Relaxed structures from a DFT study of these cases:
- a Ge dangling bond (backed by three Ge) with P in place of the Ge near the interface of HfO2 on Ge(001)
- a Ge dangling bond (backed by three Ge) near the interface of HfO2 on Ge(001)

They can include metastable forms and reference structures, such as a clean host or a free molecule. Learned potentials proposed many of the starting structures, and made any amorphous part.

A periodic cell (Ge87H3Hf37O86P, charge -1, net moment 1 μB), relaxed in r2SCAN:
214
Lattice="11.3521 0 0 0 11.3521 0 -0.0988 -0.4446 27.7928" pbc="T T T"
Ge 0.288 2.399 0.459
P 5.084 3.147 0.485
Ge 8.06 5.443 0.534
Ge 5.826 7.91 0.493
Ge 11.083 8.705 0.461
Ge 2.632 0.069 0.597
Ge 3.311 4.86 0.626
Ge 8.788 11.204 0.686
Ge 9.769 6.965 1.675
Ge 7.044 9.752 1.708
Ge 4.189 1.469 1.89
Ge 1.414 4.045 1.917
Ge 4.147 6.828 1.893
Ge 6.728 4.006 1.985
Ge 1.28 9.886 1.964
Ge 10.045 1.355 2.068
Ge 11.265 5.584 3.142
Ge 2.754 8.386 3.225
Ge 8.456 8.389 3.239
Ge 5.638 11.248 3.153
Ge 8.413 2.728 3.288
Ge 2.734 2.671 3.449
Ge 5.582 5.589 3.441
Ge -0.01 11.242 3.513
Ge 1.335 6.961 4.646
Ge 4.208 9.836 4.631
Ge 7.047 1.245 4.685
Ge 9.856 4.2 4.66
Ge 7.055 7.03 4.75
Ge 4.17 4.133 4.798
Ge 9.841 9.784 4.751
Ge 1.388 1.3 4.91
Ge 5.654 2.705 6.121
Ge 2.753 5.591 6.13
Ge 8.493 5.622 6.141
Ge 11.311 8.38 6.112
Ge 5.63 8.47 6.12
Ge 8.458 11.242 6.143
Ge 11.28 2.799 6.161
Ge 2.865 11.224 6.192
Ge 7.064 4.166 7.527
Ge 4.188 7.024 7.52
Ge 1.384 9.8 7.54
Ge 4.276 1.321 7.601
Ge 9.87 1.339 7.555
Ge 1.372 4.202 7.588
Ge 9.914 7.013 7.595
Ge 7.061 9.855 7.58
Ge -0.023 -0.091 8.929
Ge 5.631 5.609 8.923
Ge 5.706 -0.071 9.017
Ge 2.851 2.797 8.962
Ge 8.496 2.798 8.974
Ge -0.006 5.626 9.015
Ge 2.791 8.411 8.981
Ge 8.529 8.49 8.995
Ge 1.406 1.34 10.303
Ge 7.064 7.041 10.319
Ge 4.238 9.838 10.347
Ge 7.127 1.378 10.419
Ge 4.238 4.235 10.429
Ge 9.952 4.188 10.405
Ge 1.372 7.056 10.472
Ge 9.957 9.902 10.474
Ge 2.832 -0.058 11.697
Ge 8.538 5.703 11.727
Ge 0.039 2.718 11.776
Ge 5.703 2.798 11.8
Ge 5.641 8.422 11.76
Ge 8.619 0.069 11.882
Ge 2.766 5.622 11.872
Ge 0.037 8.524 11.961
Ge 4.174 1.391 13.112
Ge 7.296 4.128 13.125
Ge 7.063 9.972 13.068
Ge 1.34 4.167 13.256
Ge 4.201 7.035 13.259
Ge 9.923 7.047 13.314
Ge 1.542 9.995 13.322
Ge 10.101 1.402 13.427
Ge 5.922 5.696 14.287
Ge 5.531 -0.091 14.436
Ge 10.851 5.146 14.496
Ge 8.237 8.427 14.513
Ge 2.709 2.634 14.619
Ge 9.15 3.351 14.583
O 6.814 7.277 14.703
Ge 3.229 8.826 14.656
Ge 0.431 0.224 14.883
O 4.413 10.105 15.284
H 6.308 0.603 15.569
O 1.652 1.447 15.593
O 3.853 3.237 15.748
H -0.034 5.428 15.91
O 5.898 5.282 16.021
O 8.073 8.88 16.244
O 8.723 3.083 16.288
O 3.05 5.805 16.277
O 2.6 8.553 16.253
O 11.051 10.844 16.273
O 8.509 6.002 16.667
Hf 6.641 7.176 16.842
O -0.012 7.968 17.037
O 5.03 8.157 17.186
Hf 7.523 4.232 17.446
Hf 4.065 4.508 17.366
Hf 1.867 6.96 17.415
O 8.084 0.597 17.529
O 4.339 0.672 17.45
O 5.808 3.105 17.511
Hf 4.101 9.884 17.602
O 2.136 10.671 17.596
O 2.333 3.337 17.915
O 0.302 5.681 17.885
Hf 2.407 1.286 17.951
Hf 0.31 9.774 17.967
Hf 6.235 1.221 18.078
Hf 8.148 9.915 18.11
Hf 9.871 6.765 18.18
O 6.162 10.38 18.179
O 5.851 5.703 18.349
O 7.671 7.789 18.518
Hf 9.729 1.602 18.59
O 0.486 1.3 18.661
O 9.926 10.901 18.682
O 2.861 5.662 18.817
O 10.476 3.546 18.918
O 8.323 5.31 18.948
O 1.929 8.371 18.881
O 8.024 2.773 18.977
O 9.978 8.629 19.034
Hf 0.997 4.244 19.157
O 4.054 9.927 19.625
O 2.839 1.095 19.922
Hf 6.802 6.511 19.921
O 5.803 0.979 19.985
O 4.24 3.706 19.97
O 0.61 10.291 20.021
O 10.253 6.139 20.096
O 7.89 10.223 20.153
Hf 9.134 4.147 20.441
O 5.991 8.218 20.53
O 10.038 1.493 20.65
Hf 2.45 9.137 20.727
Hf 9.825 9.933 20.707
Hf 5.851 10.283 20.737
O 1.204 2.917 20.75
Hf 3.415 5.419 20.808
Hf 0.879 0.91 20.875
O 1.311 5.415 20.895
Hf 4.425 2.062 21.026
O 7.879 5.537 21.319
O 3.345 7.376 21.27
O 5.376 5.797 21.441
O 9.414 8.334 21.849
O 10.49 4.359 21.93
Hf 10.909 6.605 21.94
O 8.096 3.124 21.988
O 0.792 8.292 21.966
O 4.135 9.574 22.064
O 1.916 10.836 22.072
O 10.719 10.965 22.255
O 5.316 0.354 22.357
Hf 5.107 7.781 22.394
O 8.071 0.329 22.544
O 3.122 1.773 22.53
Hf 1.001 3.92 22.536
O 5.322 3.14 22.649
O 3.039 4.432 22.559
Hf 9.425 1.7 22.703
Hf 6.768 4.541 22.707
O 6.679 9.286 22.719
O 0.286 1.926 23.067
O 6.713 6.753 23.35
Hf 3.541 -0.137 23.382
O 9.522 6.389 23.448
Hf 0.567 9.733 23.397
O 0.78 5.803 23.482
Hf 8.327 8.142 23.655
Hf 6.688 -0.203 23.909
Hf 3.745 3.238 24.036
O 2.414 9.652 24.224
O 4.537 7.478 24.31
O 9.479 3.349 24.423
O 10.304 8.925 24.394
O 1.666 3.606 24.576
O 7.261 4.649 24.637
O 9.578 0.898 24.669
O 4.882 10.441 24.728
O 2.864 1.33 24.917
O 4.704 4.745 24.922
O 7.985 9.857 24.892
O 6.931 1.527 24.977
O 0.359 -0.323 25.076
Hf 0.877 1.649 25.057
Hf 9.245 5.329 25.107
Hf 5.998 6.289 25.278
Hf 1.405 5.645 25.437
O 8.056 7.011 25.48
Hf 3.595 8.798 25.611
Hf 9.771 10.474 25.593
Hf 8.531 2.24 25.819
O 2.176 7.402 25.844
O 10.949 5.634 26.12
O 10.948 2.293 26.613
O 5.204 7.811 26.648
O 8.551 4.067 26.937
O 2.513 4.668 26.86
O 8.609 0.417 27.011
H 0.339 7.881 26.964
O 3.271 9.935 27.23
O 1.422 0.81 27.573
O 6.634 6.012 27.577
O 9.877 9.618 27.582

A periodic cell (Ge87H3Hf37O86P), relaxed in r2SCAN:
214
Lattice="11.3521 0 0 0 11.3521 0 -0.0988 -0.4446 27.7928" pbc="T T T"
Ge 11.077 8.853 0.393
Ge 0.414 2.495 0.47
Ge 8.16 5.507 0.53
Ge 5.896 7.974 0.489
Ge 8.742 0.037 0.64
Ge 2.761 0.116 0.583
P 5.211 3.231 0.562
Ge 3.415 4.964 0.684
Ge 9.837 7.059 1.65
Ge 7.094 9.835 1.7
Ge 4.272 1.527 1.916
Ge 1.507 4.119 1.946
Ge 4.244 6.917 1.943
Ge 1.337 9.955 1.917
Ge 10.097 1.445 2.026
Ge 6.847 4.108 2.033
Ge 11.317 5.649 3.136
Ge 2.778 8.44 3.234
Ge 8.502 8.452 3.228
Ge 5.687 11.288 3.175
Ge 8.481 2.775 3.322
Ge 2.799 2.72 3.468
Ge 5.648 5.644 3.489
Ge 0.017 11.294 3.469
Ge 4.239 9.886 4.645
Ge 7.097 1.284 4.699
Ge 9.911 4.262 4.677
Ge 1.374 7.005 4.658
Ge 9.888 9.832 4.742
Ge 4.225 4.172 4.822
Ge 7.112 7.094 4.768
Ge 1.414 1.337 4.889
Ge 5.688 2.724 6.141
Ge 2.78 5.615 6.142
Ge 11.329 8.408 6.119
Ge 5.646 8.494 6.138
Ge 8.486 -0.093 6.155
Ge 11.302 2.817 6.167
Ge 8.519 5.654 6.16
Ge 2.864 11.246 6.198
Ge 7.092 4.18 7.543
Ge 4.206 7.043 7.54
Ge 4.287 1.334 7.602
Ge 9.887 1.356 7.567
Ge 1.394 4.217 7.593
Ge 9.936 7.034 7.608
Ge 1.397 9.813 7.555
Ge 7.076 9.874 7.592
Ge -0.027 -0.097 8.948
Ge 5.63 5.596 8.935
Ge 5.685 -0.081 9.031
Ge 2.839 2.777 8.978
Ge 8.501 2.794 8.998
Ge -0.011 5.612 9.026
Ge 2.786 8.411 9.003
Ge 8.518 8.477 9.011
Ge 1.398 1.324 10.333
Ge 7.061 7.016 10.33
Ge 7.106 1.363 10.422
Ge 4.23 4.213 10.434
Ge 9.957 4.172 10.434
Ge 4.22 9.832 10.381
Ge 1.359 7.035 10.48
Ge 9.945 9.886 10.482
Ge 8.52 5.668 11.748
Ge 2.793 -0.082 11.751
Ge 0.027 2.682 11.819
Ge 5.672 2.763 11.822
Ge 5.621 8.38 11.76
Ge 8.571 0.027 11.883
Ge 2.735 5.572 11.878
Ge -0.009 8.466 11.974
Ge 7.274 4.091 13.135
Ge 7.045 9.906 13.071
Ge 4.151 1.364 13.168
Ge 4.188 6.972 13.238
Ge 1.318 4.141 13.312
Ge 1.475 9.928 13.34
Ge 10.04 1.344 13.423
Ge 9.886 6.997 13.353
Ge 5.884 5.63 14.308
Ge 5.498 -0.182 14.436
Ge 10.805 5.094 14.549
Ge 8.178 8.354 14.546
Ge 9.11 3.289 14.611
Ge 3.177 8.73 14.629
Ge 2.616 2.542 14.685
O 6.755 7.211 14.707
Ge 0.259 0.079 14.911
O 4.378 9.992 15.235
O 1.474 1.339 15.529
H 6.31 0.479 15.566
O 5.831 5.184 16.021
H 11.254 5.349 15.976
O 3.538 2.841 16.119
O 2.572 8.448 16.225
O 8.694 3 16.312
O 7.983 8.798 16.255
O 10.875 10.784 16.339
O 2.986 5.622 16.358
O 8.449 5.914 16.68
Hf 6.561 7.097 16.864
O -0.004 7.902 17.025
O 4.934 8.042 17.198
O 4.304 0.523 17.335
Hf 1.817 6.892 17.431
O 8.067 0.485 17.493
O 5.766 3.007 17.506
Hf 7.478 4.16 17.484
Hf 3.968 4.389 17.549
O 2.061 10.635 17.535
Hf 3.999 9.789 17.568
Hf 2.404 1.297 17.721
O 0.242 5.634 17.925
Hf 6.188 1.081 17.957
Hf 0.232 9.701 18.046
O 2.179 3.32 18.104
Hf 9.811 6.704 18.201
Hf 8.154 9.806 18.156
O 6.089 10.258 18.185
O 5.822 5.601 18.37
Hf 9.716 1.541 18.52
O 7.585 7.691 18.529
O 0.479 1.192 18.578
O 9.84 8.606 18.843
O 2.789 5.665 18.896
O 1.863 8.321 18.895
O 9.842 10.885 18.853
O 8.02 2.7 18.985
O 10.444 3.466 18.975
O 8.308 5.24 18.981
Hf 0.889 4.261 19.297
O 3.941 9.876 19.582
O 2.865 1.108 19.751
O 5.742 0.949 19.857
O 4.234 3.744 19.853
Hf 6.767 6.42 19.942
O 0.576 10.203 20.066
O 7.735 10.163 20.131
O 10.226 6.126 20.185
Hf 9.057 4.017 20.484
O 5.946 8.143 20.513
O 10.067 1.373 20.612
Hf 5.735 10.221 20.585
Hf 0.981 0.846 20.668
O 1.245 2.866 20.828
Hf 2.41 9.086 20.758
Hf 4.419 2.071 20.883
Hf 3.4 5.419 20.851
O 1.246 5.437 21.023
Hf 9.568 10.378 20.962
O 3.339 7.343 21.335
O 7.833 5.42 21.353
O 5.359 5.767 21.487
O 10.461 3.942 21.925
Hf 10.992 6.72 21.946
O 9.537 8.563 21.906
O 4.17 9.531 22.045
O 2.014 10.83 21.996
O 8.067 3.006 22.073
O 0.895 8.308 22.139
O 5.431 0.303 22.221
O 10.902 -0.143 22.364
O 8.367 0.128 22.35
Hf 5.162 7.749 22.411
O 3.221 1.733 22.475
O 5.352 3.117 22.468
O 3.052 4.365 22.528
Hf 1.026 3.881 22.635
Hf 9.67 1.83 22.744
O 6.75 9.209 22.716
Hf 6.759 4.483 22.788
Hf 3.652 -0.141 23.301
O 0.359 2.042 23.391
O 9.561 6.428 23.373
O 6.786 6.696 23.384
Hf 0.601 9.868 23.453
O 0.677 5.714 23.552
Hf 8.391 8.193 23.643
Hf 6.815 -0.19 23.732
Hf 3.886 3.172 23.963
O 4.607 7.477 24.337
O 2.436 9.844 24.312
O 9.571 3.393 24.437
O 10.334 9.053 24.44
O 9.252 0.971 24.605
O 5.011 10.409 24.619
O 6.69 1.636 24.718
O 1.902 3.669 24.666
O 7.417 4.526 24.747
O 4.947 4.723 24.683
O 3.12 1.364 24.911
O 7.971 9.87 24.888
O 0.286 -0.143 25.131
Hf 9.409 5.368 25.079
Hf 1.152 1.71 25.237
Hf 6.106 6.301 25.294
Hf 1.498 5.692 25.468
O 8.149 6.983 25.476
Hf 8.224 2.456 25.617
Hf 3.695 8.868 25.567
Hf 9.709 10.633 25.579
O 2.224 7.488 25.744
O 11.048 5.699 26.188
O 11.202 2.483 26.638
O 5.266 7.826 26.644
O 2.721 4.865 26.898
H 0.278 8.046 26.861
O 8.492 0.596 26.972
O 8.639 4.099 26.97
O 3.42 9.969 27.242
O 1.582 0.901 27.566
O 6.695 6.053 27.604
O 9.854 9.787 27.574

A periodic cell (Ge87H3Hf37O86P), relaxed in r2SCAN:
214
Lattice="11.3521 0 0 0 11.3521 0 -0.0988 -0.4446 27.7928" pbc="T T T"
Ge 0.312 2.422 0.454
P 5.152 3.182 0.534
Ge 8.098 5.471 0.535
Ge 5.851 7.936 0.488
Ge 11.115 8.732 0.459
Ge 2.67 0.088 0.597
Ge 3.333 4.896 0.636
Ge 8.803 11.23 0.688
Ge 9.801 6.994 1.675
Ge 7.066 9.774 1.706
Ge 4.219 1.489 1.899
Ge 1.435 4.065 1.916
Ge 4.176 6.867 1.899
Ge 6.786 4.054 2.015
Ge 1.314 9.912 1.967
Ge 10.063 1.384 2.063
Ge 11.285 5.6 3.143
Ge 2.766 8.4 3.245
Ge 8.474 8.408 3.236
Ge 5.658 11.263 3.155
Ge 8.435 2.737 3.315
Ge 2.751 2.687 3.447
Ge 5.598 5.614 3.457
Ge 0.003 11.262 3.508
Ge 4.229 9.86 4.639
Ge 7.057 1.259 4.692
Ge 9.88 4.225 4.672
Ge 1.346 6.974 4.653
Ge 9.856 9.802 4.746
Ge 4.181 4.147 4.796
Ge 7.074 7.055 4.755
Ge 1.401 1.318 4.904
Ge 5.658 2.717 6.123
Ge 2.762 5.599 6.13
Ge 8.498 5.634 6.149
Ge 11.313 8.391 6.113
Ge 5.639 8.48 6.132
Ge 8.465 11.247 6.144
Ge 11.287 2.805 6.166
Ge 2.864 11.233 6.197
Ge 7.067 4.173 7.526
Ge 4.192 7.032 7.521
Ge 1.386 9.804 7.54
Ge 4.281 1.333 7.601
Ge 9.871 1.348 7.552
Ge 1.38 4.215 7.586
Ge 9.919 7.027 7.598
Ge 7.07 9.868 7.584
Ge -0.031 -0.093 8.927
Ge 5.626 5.607 8.921
Ge 5.7 -0.071 9.021
Ge 2.837 2.789 8.967
Ge 8.493 2.8 8.973
Ge -0.012 5.627 9.017
Ge 2.788 8.412 8.98
Ge 8.518 8.485 9.005
Ge 1.394 1.334 10.304
Ge 7.053 7.037 10.32
Ge 4.232 9.835 10.345
Ge 7.124 1.38 10.415
Ge 4.231 4.235 10.422
Ge 9.944 4.189 10.403
Ge 1.368 7.057 10.469
Ge 9.952 9.903 10.472
Ge 2.821 -0.066 11.691
Ge 8.522 5.696 11.724
Ge 0.025 2.713 11.772
Ge 5.683 2.788 11.796
Ge 5.625 8.411 11.759
Ge 8.6 0.056 11.885
Ge 2.748 5.607 11.872
Ge 0.018 8.507 11.963
Ge 4.159 1.381 13.109
Ge 7.272 4.128 13.112
Ge 7.05 9.953 13.065
Ge 1.322 4.156 13.259
Ge 4.186 7.022 13.254
Ge 9.904 7.032 13.316
Ge 1.528 9.986 13.307
Ge 10.087 1.394 13.415
Ge 5.899 5.683 14.292
Ge 5.511 -0.114 14.429
Ge 10.824 5.126 14.498
Ge 8.215 8.405 14.514
Ge 2.69 2.619 14.615
Ge 9.118 3.337 14.569
Ge 3.2 8.804 14.65
O 6.792 7.263 14.698
Ge 0.408 0.203 14.876
O 4.388 10.081 15.261
H 6.295 0.579 15.555
O 1.625 1.429 15.567
O 3.839 3.224 15.737
H 11.279 5.395 15.919
O 5.876 5.27 16.02
O 2.571 8.54 16.241
O 8.063 8.868 16.235
O 8.684 3.075 16.265
O 3.033 5.791 16.27
O 11.034 10.821 16.261
O 8.492 5.992 16.664
Hf 6.625 7.165 16.846
O -0.026 7.956 17.039
O 5.008 8.144 17.173
O 4.329 0.658 17.436
Hf 4.051 4.496 17.363
Hf 1.854 6.947 17.415
O 8.077 0.592 17.529
O 5.793 3.095 17.509
Hf 7.508 4.223 17.455
Hf 4.091 9.873 17.605
O 2.126 10.662 17.59
O 2.323 3.324 17.907
O 0.291 5.668 17.878
Hf 2.4 1.274 17.959
Hf 0.302 9.763 17.969
Hf 6.223 1.208 18.069
Hf 8.141 9.907 18.107
Hf 9.861 6.76 18.181
O 6.153 10.369 18.154
O 5.847 5.694 18.348
O 7.657 7.784 18.514
Hf 9.722 1.593 18.598
O 0.479 1.291 18.66
O 9.921 10.893 18.675
O 2.853 5.652 18.811
O 10.469 3.537 18.921
O 1.924 8.365 18.878
O 8.019 2.771 18.975
O 8.318 5.308 18.95
O 9.964 8.624 19.036
Hf 0.992 4.235 19.156
O 4.052 9.918 19.623
O 2.835 1.085 19.921
Hf 6.798 6.503 19.924
O 5.795 0.966 19.976
O 4.233 3.699 19.964
O 0.602 10.284 20.023
O 10.251 6.137 20.095
O 7.879 10.222 20.145
Hf 9.132 4.147 20.444
O 5.991 8.212 20.535
O 10.034 1.472 20.65
O 1.199 2.91 20.75
Hf 2.446 9.128 20.727
Hf 9.816 9.941 20.708
Hf 5.846 10.277 20.741
Hf 3.414 5.412 20.804
Hf 0.877 0.902 20.879
O 1.31 5.41 20.893
Hf 4.427 2.058 21.023
O 7.877 5.533 21.324
O 3.346 7.37 21.266
O 5.374 5.79 21.443
O 10.49 4.36 21.93
Hf 10.911 6.606 21.938
O 9.417 8.34 21.851
O 8.1 3.119 21.992
O 0.799 8.287 21.973
O 4.133 9.566 22.066
O 1.918 10.83 22.072
O 10.722 10.963 22.26
O 5.319 0.348 22.355
Hf 5.105 7.774 22.395
O 8.078 0.314 22.542
O 3.124 1.769 22.526
Hf 1.001 3.919 22.535
O 5.326 3.134 22.641
O 3.039 4.428 22.556
Hf 9.426 1.691 22.702
Hf 6.771 4.535 22.714
O 6.679 9.28 22.723
O 0.288 1.926 23.065
Hf 3.542 -0.14 23.379
O 9.526 6.395 23.446
O 6.715 6.747 23.354
Hf 0.568 9.73 23.4
O 0.781 5.802 23.486
Hf 8.33 8.146 23.656
Hf 6.689 -0.207 23.907
Hf 3.751 3.235 24.029
O 2.414 9.655 24.233
O 4.54 7.476 24.315
O 9.495 3.355 24.428
O 10.304 8.928 24.4
O 1.673 3.609 24.579
O 7.278 4.643 24.645
O 9.575 0.904 24.673
O 4.883 10.439 24.728
O 2.868 1.33 24.914
O 4.72 4.74 24.908
O 7.986 9.859 24.898
O 6.931 1.533 24.967
Hf 0.882 1.654 25.048
O 0.36 -0.318 25.08
Hf 9.261 5.335 25.104
Hf 6.008 6.287 25.276
Hf 1.414 5.648 25.436
O 8.062 7.009 25.483
Hf 3.603 8.801 25.609
Hf 9.773 10.482 25.593
Hf 8.523 2.254 25.81
O 2.182 7.404 25.853
O 10.962 5.642 26.129
O 10.969 2.301 26.614
O 5.22 7.814 26.648
O 8.567 4.077 26.948
O 2.546 4.676 26.864
O 8.612 0.432 27.014
H 0.372 7.909 26.961
O 3.297 9.938 27.241
O 1.448 0.824 27.593
O 6.652 6.025 27.601
O 9.9 9.642 27.597

A periodic cell (Ge87H3Hf37O86P), relaxed in HSE06:
214
Lattice="11.3521 0 0 0 11.3521 0 -0.0988 -0.4446 27.7928" pbc="T T T"
Ge 0.317 2.404 0.465
Ge 8.091 5.469 0.538
Ge 5.848 7.935 0.492
Ge 11.107 8.72 0.473
Ge 2.672 0.073 0.606
P 5.132 3.189 0.552
Ge 3.324 4.897 0.652
Ge 8.81 11.208 0.691
Ge 9.794 6.982 1.686
Ge 7.064 9.767 1.714
Ge 4.213 1.485 1.904
Ge 1.431 4.052 1.927
Ge 4.182 6.861 1.911
Ge 6.778 4.053 2.019
Ge 1.313 9.902 1.976
Ge 10.062 1.371 2.069
Ge 11.282 5.59 3.146
Ge 2.766 8.391 3.25
Ge 8.469 8.399 3.244
Ge 5.657 11.261 3.156
Ge 8.43 2.731 3.311
Ge 2.749 2.678 3.454
Ge 5.599 5.609 3.467
Ge 0.004 11.255 3.516
Ge 4.227 9.855 4.638
Ge 7.056 1.254 4.692
Ge 9.876 4.217 4.671
Ge 1.344 6.965 4.654
Ge 9.854 9.794 4.748
Ge 4.18 4.139 4.799
Ge 7.073 7.05 4.764
Ge 1.399 1.312 4.913
Ge 5.658 2.711 6.123
Ge 2.76 5.594 6.13
Ge 11.312 8.383 6.112
Ge 5.637 8.478 6.133
Ge 8.465 11.244 6.142
Ge 11.283 2.802 6.166
Ge 8.498 5.628 6.152
Ge 2.866 11.226 6.199
Ge 7.065 4.168 7.525
Ge 4.189 7.029 7.518
Ge 1.385 9.799 7.538
Ge 4.28 1.329 7.601
Ge 9.869 1.345 7.55
Ge 1.376 4.212 7.584
Ge 9.918 7.022 7.599
Ge 7.069 9.867 7.581
Ge -0.033 -0.097 8.921
Ge 5.624 5.604 8.914
Ge 5.7 -0.073 9.02
Ge 2.834 2.787 8.963
Ge 8.492 2.797 8.97
Ge -0.011 5.625 9.017
Ge 2.786 8.409 8.978
Ge 8.518 8.486 8.999
Ge 1.392 1.331 10.297
Ge 7.049 7.037 10.308
Ge 4.232 9.833 10.341
Ge 7.123 1.377 10.412
Ge 4.226 4.236 10.415
Ge 9.943 4.187 10.399
Ge 1.368 7.056 10.468
Ge 9.95 9.902 10.467
Ge 2.82 -0.067 11.684
Ge 8.523 5.703 11.708
Ge 0.022 2.709 11.765
Ge 5.677 2.788 11.783
Ge 5.626 8.408 11.752
Ge 8.601 0.056 11.88
Ge 2.75 5.608 11.87
Ge 0.018 8.509 11.956
Ge 4.157 1.383 13.1
Ge 7.264 4.137 13.084
Ge 7.049 9.951 13.057
Ge 1.319 4.153 13.248
Ge 4.188 7.027 13.252
Ge 9.901 7.037 13.303
Ge 1.525 9.985 13.3
Ge 10.083 1.395 13.409
Ge 5.907 5.692 14.287
Ge 5.505 -0.118 14.417
Ge 9.096 3.343 14.539
Ge 10.813 5.122 14.478
Ge 8.216 8.407 14.508
Ge 2.68 2.615 14.605
O 6.803 7.261 14.691
Ge 3.199 8.807 14.65
Ge 0.407 0.202 14.864
O 4.379 10.086 15.243
H 6.296 0.572 15.539
O 1.615 1.429 15.535
O 3.814 3.227 15.729
H 11.267 5.388 15.901
O 5.881 5.275 16.007
O 8.631 3.098 16.218
O 2.575 8.535 16.237
O 8.076 8.87 16.225
O 11.057 10.806 16.248
O 3.035 5.794 16.272
O 8.494 6.002 16.667
Hf 6.634 7.169 16.838
O -0.011 7.95 17.044
O 5.027 8.165 17.156
Hf 4.043 4.489 17.349
O 4.335 0.667 17.449
Hf 1.861 6.947 17.416
O 8.087 0.601 17.549
O 5.789 3.102 17.513
Hf 7.501 4.232 17.452
Hf 4.11 9.883 17.607
O 2.14 10.667 17.593
O 2.325 3.316 17.914
O 0.299 5.662 17.87
Hf 2.409 1.271 17.984
Hf 0.317 9.759 17.964
Hf 6.23 1.217 18.082
Hf 8.147 9.913 18.104
O 6.164 10.387 18.146
Hf 9.871 6.751 18.173
O 5.864 5.704 18.334
O 7.655 7.796 18.507
Hf 9.725 1.591 18.626
O 0.483 1.284 18.679
O 9.932 10.888 18.674
O 2.854 5.639 18.811
O 10.473 3.535 18.915
O 8.325 5.318 18.946
O 1.933 8.366 18.875
O 8.024 2.784 18.965
O 9.968 8.62 19.02
Hf 0.995 4.237 19.158
O 4.068 9.912 19.622
O 2.836 1.083 19.937
Hf 6.804 6.515 19.916
O 5.798 0.967 19.985
O 4.234 3.697 19.985
O 0.609 10.275 20.019
O 10.265 6.13 20.092
O 7.896 10.221 20.144
Hf 9.143 4.163 20.439
O 6.002 8.219 20.546
O 10.03 1.496 20.662
Hf 2.456 9.13 20.723
Hf 9.834 9.913 20.694
O 1.194 2.908 20.754
Hf 3.419 5.411 20.808
Hf 5.859 10.282 20.755
Hf 0.868 0.901 20.876
O 1.319 5.401 20.895
Hf 4.434 2.059 21.041
O 7.878 5.544 21.312
O 3.352 7.372 21.27
O 5.38 5.8 21.432
O 10.496 4.373 21.932
Hf 10.913 6.602 21.944
O 9.425 8.329 21.851
O 8.108 3.142 21.986
O 0.798 8.293 21.971
O 4.135 9.573 22.062
O 1.916 10.833 22.072
O 10.721 10.965 22.237
O 5.317 0.349 22.364
Hf 5.106 7.781 22.393
O 3.134 1.773 22.54
Hf 1.007 3.924 22.534
O 8.059 0.351 22.563
O 5.331 3.144 22.647
O 3.043 4.428 22.558
Hf 9.418 1.71 22.712
Hf 6.773 4.551 22.702
O 6.681 9.294 22.725
O 0.281 1.939 23.076
O 6.711 6.756 23.347
Hf 3.54 -0.141 23.382
Hf 0.569 9.74 23.391
O 0.783 5.801 23.486
O 9.528 6.4 23.454
Hf 8.334 8.146 23.657
Hf 6.688 -0.204 23.922
Hf 3.755 3.242 24.033
O 2.41 9.662 24.235
O 4.55 7.491 24.319
O 9.468 3.348 24.438
O 10.304 8.942 24.391
O 1.679 3.616 24.582
O 7.268 4.662 24.634
O 9.566 0.904 24.681
O 4.876 10.445 24.731
O 2.866 1.34 24.918
O 4.714 4.749 24.915
O 7.989 9.859 24.897
O 6.924 1.523 25.008
Hf 0.887 1.659 25.048
O 0.354 -0.309 25.07
Hf 9.249 5.332 25.104
Hf 6.005 6.293 25.271
Hf 1.411 5.651 25.442
O 8.055 7.012 25.475
Hf 3.599 8.802 25.611
Hf 9.773 10.482 25.593
Hf 8.522 2.239 25.828
O 2.177 7.409 25.842
O 10.954 5.641 26.117
O 10.984 2.291 26.628
O 5.209 7.806 26.658
O 8.556 4.08 26.95
O 2.531 4.702 26.89
O 8.619 0.414 27.025
H 0.374 7.88 26.985
O 3.302 9.93 27.252
O 1.446 0.804 27.622
O 6.664 6.041 27.616
O 9.899 9.624 27.601
